Calculated properties

NO2 in Im-3, at 1 GPa by DD-RSH-CAM → theoretical smallest valence-to-conduction band gap at the same k-point 7.660 eV
FTeY in #63 by GGA-PBEsol → static dielectric constant ε0 14.8
AgCuAl2O4 in P-6m2, +1% biaxial strain in the (0001) plane, other dimensions held by HSE → theoretical smallest valence-to-conduction band gap at the same k-point 3.592 eV
LaAg2Al2 in I4/mmm, +1% uniaxial strain along [110] by HSE → cell volume per atom 21.7 Å³ per atom
VW2TiSi8 in P4/mmm by DFT-LDA → average DOS within approximately ±0.4 eV of the Fermi level 0.313 states/eV per atom
Cd2MgS6Zn3 in #8 by DFT-LDA → theoretical VBM–CBM gap 1.45 eV
In2N4ZnZr in #82 by r²SCAN+D3(BJ) → frequency of the lowest Γ-point optical mode (negative values denote imaginary frequencies) 131.7 cm-1, relative permittivity εr (electronic contribution, averaged over directions) 6.606, direction-averaged n(0) 2.570
BiBrSe in #11 by HSE06+D3 → theoretical density 6.109 g/cm³, avg. NN distance rNN 2.889 Å, cell parameter a 7.045 Å, lattice parameter b 4.142 Å, lattice constant c 7.325 Å, conventional unit-cell parameter β 110.7 deg; vs experiment: BiBrSe (Pnma): density 6.94 g/cm³ (298 K, X-ray)
Nb3Au in Pm-3n, -1.5% biaxial strain in the (111) plane by r²SCAN → average DOS within approximately ±0.2 eV of the Fermi level 1.348 states/eV per atom, E_strain 4.528 meV/atom, average in-plane normal stress (+ tensile, − compressive) -3.111 GPa
LaRu2In2C in P4/mmm by r²SCAN+SOC → E_form -0.25 eV/atom
GaHfZr4 in #123 by PET-MAD-S 1.6 (machine-learned potential) → E_form -0.16 eV/atom
Rh4TiAl5 in P4/mmm by revTPSS → average DOS within approximately ±0.2 eV of the Fermi level 0.342 states/eV per atom
Ti2W in #139, under biaxial strain of -3% in the (001) plane by GGA-PBEsol (remark: without LO-TO splitting) → highest phonon wavenumber at q = 0 (without LO–TO splitting) 269 cm-1
Ba2CuP2Zn in #187 by HISS → net magnetic moment μ 0.12 Bohr magnetons per atom
Ge2Mo5Si3 in #123 by PET-OMAD-S (machine-learned potential) → cell volume per atom 14.1 Å³ per atom
In2N4ScY in #139 by PET-OMat-S+D3(BJ) (machine-learned potential) → incompressibility 169 GPa
Ga2PSb in #12 by HSE → E_form 0.01 eV/atom
Pt2Mo-type VNi2 in Immm, +1.6% biaxial strain in the (010) plane by OFR2 → theoretical VBM–CBM gap 0.00 eV
Ca4CuZn in P4/mmm by r²SCAN → phonon-limited in-plane resistivity ρab at 300 K 22.30 uOhm cm, 300 K lattice-scattering resistivity along c 15.85 uOhm cm, electron-phonon coupling strength λ 0.306, electronic mean free path ℓ at 300 K 8.930 nm
NiTaP2 in P63/mmc by vdW-DF2 → average DOS within approximately ±0.2 eV of the Fermi level 0.503 states/eV per atom
Co2Pd5Pt in #139 by r²SCAN+rVV10 → cell volume per atom 14.1 Å³ per atom
C3Hf4O in #65 by BLYP+U → cell volume per atom 12.8 Å³ per atom
Al3GaP4 in #38 by r²SCAN → cell volume per atom 21.5 Å³ per atom
HfO3Pb in #160 by HSE (remark: doubtful: two programs disagree under PBEsol) → shortest Pb–neighbor distance in the first coordination shell 2.432 Å, d_max from Pb to its first coordination shell 2.432 Å